First-principles data

Crystal & Symmetry & System & Theory & Remark & Result \\
\hline
tetragonal GeLaNPt & P4/nmm & - & r2SCAN meta-GGA & - & formation energy from the elements -1.09 eV per atom \\
CsNbS3 & Amm2 & - & r2SCAN meta-GGA & doubtful: it relaxed to a cell whose proportions differ from the given one's by over 8% & directional harmonic mean hole mass ⟨1/mh*⟩⁻¹ 1.081 m_e \\
Ni3InSnS2 & R-3m & +1.5% biaxial strain in the (0001) plane, other dimensions held & HSE06 hybrid DFT & - & mean density of states in a window of roughly ±0.2 eV centred on EF 0.309 states/eV per atom; total energy per atom referenced to zero strain 3.848 meV per atom; average in-plane stress (tensile positive) 2.492 GPa \\
BaMgO2 & P4/nmm & - & SevenNet-l3i5 (machine-learned potential) & - & formation energy from the elements -2.56 eV per atom \\
orthorhombic HfTa₄ & Fmmm & on the lattice of TiTa4 & r2SCAN meta-GGA & - & mean density of states in a window of roughly ±0.2 eV centred on EF 1.328 states/eV per atom \\
Hf5ZrSe3 & R3 & - & DFT (PBEsol) & - & lowest zone-centre optic mode frequency (negative when imaginary) 95.77 cm^-1 \\
tetragonal AlLaO & P4/nmm & +2% biaxial strain in the (001) plane & DFT (PBEsol) & - & mean density of states in a window of roughly ±0.2 eV centred on EF 0.543 states/eV per atom; total energy per atom referenced to zero strain 5.876 meV per atom; average in-plane stress (tensile positive) 2.138 GPa \\
trigonal CCrHfN & P3m1 & - & r2SCAN meta-GGA & not the ground state & density 9.935 g/cm3; avg. NN distance rNN 2.170 angstrom; unit-cell parameter a 3.039 angstrom; unit-cell edge length c 10.72 angstrom; mean distance between the chromium site and the 6 closest atoms 2.127 angstrom \\